Computed values

At the HSE06+D3 level, Mo<sub>3</sub>S<sub>5</sub>Te (Cm, monoclinic) shows a mean spacing of the layers of 6.494 Å. According to r²SCAN+D3(BJ), TaWS<sub>3</sub>Te (Cm, monoclinic) has a mean spacing of the layers of 6.584 Å. At the r²SCAN+D3(BJ) level, W2ReS4Se2 (Cm) shows a mean spacing of the layers of 6.300 Å. According to HSE06+D3, Hf4ZrSe10 (C2/m) has a mean spacing of the layers of 6.325 Å. At the r²SCAN+D3(BJ) level, ZrSe<sub>3</sub> (zirconium triselenide) (P2<sub>1</sub>/m, monoclinic) shows a mean spacing of the layers of 9.396 Å. According to r²SCAN+D3(BJ), Nb2WS6 (C2/m) has a mean spacing of the layers of 6.032 Å. At the r²SCAN+D3(BJ) level, Sc<sub>2</sub>STe<sub>2</sub> (Cm, monoclinic) shows a mean spacing of the layers of 9.856 Å. At the r²SCAN+D3(BJ) level, CrTe<sub>2</sub>I (C2/m, monoclinic) shows a mean spacing of the layers of 6.668 Å. At the r²SCAN+D3(BJ) level, m-gallium telluride shows a mean spacing of the layers of 7.564 Å. At the r²SCAN+D3(BJ) level, WMoS4 (Cm) shows a mean spacing of the layers of 6.159 Å. At the HSE06+D3 level, In<sub>2</sub>Ga<sub>2</sub>SSe<sub>3</sub> (Pm, monoclinic) shows a mean spacing of the layers of 8.367 Å. At the rVV10 level, AgP<sub>2</sub>VS<sub>6</sub> (P2/c, monoclinic) (remark: not the ground state) shows a mean spacing of the layers of 6.460 Å. At the r²SCAN+D3(BJ) level, Hf<sub>2</sub>SeTe<sub>3</sub> (Pm, monoclinic) shows a mean spacing of the layers of 6.690 Å. At the r²SCAN+D3(BJ) level, Mo2ReSe6 (Cm) shows a mean spacing of the layers of 6.443 Å. At the r²SCAN+D3(BJ) level, W<sub>2</sub>S<sub>3</sub>Se (P2<sub>1</sub>/m, monoclinic) shows a mean spacing of the layers of 6.314 Å. At the r²SCAN+rVV10 level, ZrMoTe4 (Cm) shows a mean spacing of the layers of 6.902 Å. At the r²SCAN+D3(BJ) level, V<sub>2</sub>O<sub>5</sub> (vanadium pentoxide) (P2<sub>1</sub>/c, monoclinic) shows a mean spacing of the layers of 3.724 Å. According to HSE06+D3, MgSnAt<sub>4</sub> (C2/m, monoclinic) has a mean spacing of the layers of 7.264 Å. According to HSE06+D3, Hf<sub>3</sub>Zr<sub>2</sub>S<sub>4</sub>Se<sub>6</sub> (Cm, monoclinic) has a mean spacing of the layers of 6.234 Å. According to HSE06+D3, WMoS3Te (Pm) has a mean spacing of the layers of 6.597 Å. According to r²SCAN+D3(BJ), TiMoS4 (Cm) has a mean spacing of the layers of 5.973 Å. According to r²SCAN+D3(BJ), TiMoSe<sub>4</sub> (Cm, monoclinic) has a mean spacing of the layers of 6.299 Å. According to HSE06+D3, Sb2SSeTe (Cm) has a mean spacing of the layers of 10.05 Å. At the r²SCAN+rVV10 level, NbW<sub>2</sub>S<sub>4</sub>Te<sub>2</sub> (Cm, monoclinic) shows a mean spacing of the layers of 6.477 Å. According to HSE06+D3, TiSn<sub>3</sub>S<sub>7</sub>Se (Pm, monoclinic) has a mean spacing of the layers of 6.059 Å. According to r²SCAN+D3(BJ), WMoSSe<sub>3</sub> (P2<sub>1</sub>/m, monoclinic) has a mean spacing of the layers of 6.460 Å. At the r²SCAN+D3(BJ) level, As<sub>2</sub>Se<sub>3</sub> (arsenic triselenide) (C2/m, monoclinic) shows a mean spacing of the layers of 6.789 Å. According to r²SCAN+D3(BJ), Hf<sub>3</sub>SnSe<sub>6</sub>Te<sub>2</sub> (Cm, monoclinic) has a mean spacing of the layers of 6.434 Å. At the r²SCAN+D3(BJ) level, Mo<sub>5</sub>S<sub>3</sub>Se<sub>7</sub> (Cm, monoclinic) shows a mean spacing of the layers of 6.420 Å. At the r²SCAN+rVV10 level, SnGeO<sub>3</sub> (P2<sub>1</sub>/c, monoclinic) shows a mean spacing of the layers of 6.659 Å. According to r²SCAN+D3(BJ), W<sub>3</sub>MoS<sub>7</sub>Se (Pm, monoclinic) has a mean spacing of the layers of 6.238 Å. According to HSE06+D3, VTeI (P2<sub>1</sub>/m, monoclinic) has a mean spacing of the layers of 6.805 Å.